Computed values

Compound & Symmetry & System & Theory & Remark & Result \\
\hline
hexagonal La2O3 & P-3m1 & complex of a Zr atom occupying a La lattice site and a Hf atom occupying a La lattice site, in its lowest form at each charge & DD-r2SCAN & not checked against measurements & (+2/0) CTL above the VBM 5.08 eV; pressure coefficient of ε(+2/0) − E_V 11 meV/GPa; pressure coefficient of E_C − ε(+2/0) -8 meV/GPa \\
gas-phase oxidative addition of N2H4 to RuCl4 to form Ru(NH2)2Cl4 & - & - & PBE0-D3(BJ)//ωB97X-D3(BJ) & the same calculation in ωB97M-V missed its lab check on activation energies; a ground state's spin is unsure; spin-contaminated & enthalpy of the transition state at 298 K relative to the separated reactants for step 2 of 2 on the triplet pathway 30.4 kJ mol⁻¹ \\
bare Al(111) & - & ordered monolayer of the carboxylic acid C19H38O2 (R-COOH → RCOO* + ½ H2, R = octadecyl), 4.15 molecules per nm², 2 per cell & rev-vdW-DF2 & not checked against measurements & work function of the unfunctionalized surface 4.25 eV \\
a single Mn adatom at an A step (with a square microfacet) of Ir(111) & - & - & transition-state theory on PBEsol with r2SCAN+rVV10's prefactor & the same calculation in r2SCAN+rVV10 missed its lab check on barriers & k_edge per path for hopping along the step foot (T = 25 °C) 26 s⁻¹; k_edge per path for hopping along the step foot (T = 100 °C) 4800 s⁻¹; k_edge per path for hopping along the step foot (T = 250 °C) 1.9e+06 s⁻¹; k_edge per path for hopping along the step foot (T = 400 °C) 5e+07 s⁻¹ \\
gaseous Ru(NH2)(hfac)(CO)2 & - & name: amidodicarbonyl(hexafluoroacetylacetonato)ruthenium & G0W0@ωB97X-D3(BJ)//ωB97X-D3(BJ) & not checked against measurements & E_B of occupied level 7 (numbered from the HOMO, degenerate levels grouped) 12.4 eV; E_B of occupied level 8 (numbered from the HOMO, degenerate levels grouped) 13.8 eV; E_B of occupied level 9 (numbered from the HOMO, degenerate levels grouped) 14.6 eV; E_B of occupied level 10 (numbered from the HOMO, degenerate levels grouped) 15.2 eV; E_B of occupied level 11 (numbered from the HOMO, degenerate levels grouped) 15.5 eV; E_B of occupied level 12 (numbered from the HOMO, degenerate levels grouped) 15.9 eV \\
polar orthorhombic (Pca21) Hf0.5Zr0.5O2 with Sc on 3.12% of the cation sites and F on 1.56% of the anion sites & - & stress-free, one quasi-random Zr16Hf15ScO63F cell & DFT (LDA) & not checked against measurements & lattice parameter a 5.196 Å; unit-cell edge b 4.996 Å; lattice parameter c 5.017 Å \\
MgO & Fm-3m & Ga on Mg's site next to N on O's site, charge -1, spin 1/2, about C4v symmetry, nucleus: Mg with 6 O at 2.02 to 2.11 Å, 4.24 Å from the atom with the most spin, mean of 4 alike & PBEsol on HSE06 geometries & this charge is never the stable one & C_Q(²⁵Mg) -3.45 MHz; atomic spin population (Voronoi partitioning) 0.009 electrons \\
zinc-blende ZnS(110), with one H2S for each top Zn, a third of them split into SH and H & - & gain peak (mostly the less bonded S-H stretch of hydrogen-bonded SH2 bonded to Zn; the lower in wavenumber of 2 such) in the infrared difference spectrum (after less before, reacting groups only, field normal to the surface, 20 cm-1 line width) of the step S-H* + SiMe3(NMe2) → S-SiMe3* + HNMe2, 1.2 nm² cell & r2SCAN+rVV10 & the product may have lower forms & harmonic frequency 2376 1/cm \\